A free-standing 2D crystal of ordered Mo0.5W0.5Se2 was studied in GFN1-xTB (tight binding) (remark: doubtful: the cell and its end members may not have kept one structure), where its ΔE_mix vs. isostructural 2D MoSe2 and 2D WSe2 equals -0.084 meV/atom.